r2SCAN-D4//ωB97X-D3(BJ) gives the gas-phase DEA reaction NbF₄Cl + e⁻ → NbF₄ + Cl⁻ (remark: not checked against measurements) an E_th (thermochemical, 0 K) of 0.29 eV.
PBE0-D3(BJ)//ωB97X-D3(BJ) predicts that dissociative attachment (e + WS → W + S⁻, gas phase) (remark: not checked against measurements; includes a large, rough spin-orbit shift; a ground state's spin is unsure) has an E_th (thermochemical, 0 K) of 2.66 eV.
r2SCAN-D4//ωB97X-D3(BJ) predicts that the gas-phase dissociative ionization e⁻ + AlMe3(NHMe2) → AlMe3⁺ + HNMe2 + 2 e⁻ (remark: not checked against measurements) has an E_th (thermochemical, 0 K) of 9.85 eV.
B2GP-PLYP-D3(BJ)//ωB97X-D3(BJ) gives the dissociative attachment of a free electron to CoH₂F (gas phase, products CoHF⁻ and H) (remark: not checked against measurements; a ground state's spin is unsure; a species has a lower, rearranged form; spin-contaminated) an E_th (thermochemical, 0 K) of -0.73 eV.
B2GP-PLYP-D3(BJ)//ωB97X-D3(BJ) predicts that the MgF₂⁻ + MgF₂ product channel of electron attachment to [MgF₂]2 in the gas phase (remark: not checked against measurements) has an E_th (thermochemical, 0 K) of 1.89 eV.
PBE0-D3(BJ)//ωB97X-D3(BJ) gives the gas-phase dissociative electron attachment e⁻ + Sc(SiH3)3 → Sc(SiH3)2 + SiH3⁻ (remark: not checked against measurements; an electronic state is unsure) an E_th (thermochemical, 0 K) of 0.89 eV.
B2GP-PLYP-D3(BJ)//ωB97X-D3(BJ) gives the gas-phase dissociative ionization e⁻ + PhPO3H2 → C6H6O3P (SMILES [O]P(=O)(O)c1ccccc1) + H⁺ + 2 e⁻ (parent molecule: phenylphosphonic acid) (remark: not checked against measurements) an E_th (thermochemical, 0 K) of 18.37 eV.
B2GP-PLYP-D3(BJ)//ωB97X-D3(BJ) predicts that the gas-phase DEA reaction InBrI + e⁻ → InI + Br⁻ (remark: not checked against measurements) has an E_th (thermochemical, 0 K) of -1.74 eV.
r2SCAN-D4//ωB97X-D3(BJ) predicts that the gas-phase ion-pair formation e⁻ + WOCl4 → WOCl3⁺ + Cl⁻ + e⁻ (remark: not checked against measurements) has an E_th (thermochemical, 0 K) of 7.39 eV.
r2SCAN-D4//ωB97X-D3(BJ) gives the gas-phase ion-pair formation e⁻ + Ir(OMe) → Ir⁻ + OCH3⁺ (rearranged) + e⁻ (remark: not checked against measurements) an E_th (thermochemical, 0 K) of 8.82 eV.
CCSD(T)//ωB97X-D3(BJ) gives the gas-phase dissociative ionization e⁻ + CrI3 → CrI2 + I⁺ + 2 e⁻ (remark: not checked against measurements; a large triples correction; includes a large, rough spin-orbit shift) an E_th (thermochemical, 0 K) of 11.82 eV.
CCSD(T)//ωB97X-D3(BJ) gives electron-impact ion-pair formation from gas-phase Mg(SH) giving Mg⁺ + SH⁻ (remark: not checked against measurements) an E_th (thermochemical, 0 K) of 7.34 eV.
B2GP-PLYP-D3(BJ)//ωB97X-D3(BJ) gives the gas-phase dissociative ionization e⁻ + Ir(Me-amd)2 → Ir(Me-amd) + Me-amd⁺ (rearranged) + 2 e⁻ (Me-amd: N,N'-dimethylacetamidinato) (remark: not checked against measurements) an E_th (thermochemical, 0 K) of 13.24 eV.
ωB97M-V//ωB97X-D3(BJ) gives Cl⁻ formation from gaseous AgCl(N₂) by electron-induced ion-pair dissociation, leaving Ag(N₂)⁺ (remark: not checked against measurements) an E_th (thermochemical, 0 K) of 6.89 eV.
B2GP-PLYP-D3(BJ)//ωB97X-D3(BJ) gives Cl⁻ formation from gaseous FeCl(CO)₂ by electron-induced ion-pair dissociation, leaving Fe(CO)₂⁺ (remark: not checked against measurements; a ground state's spin is unsure; spin-contaminated) an E_th (thermochemical, 0 K) of 6.76 eV.
r2SCAN-D4//ωB97X-D3(BJ) gives the gas-phase ion-pair dissociation e⁻ + CF₃CH₂ → CF₃CH⁺ (rearranged) + H⁻ + e⁻ (parent molecule: 2,2,2-trifluoroethyl radical) (remark: not checked against measurements) an E_th (thermochemical, 0 K) of 11.63 eV.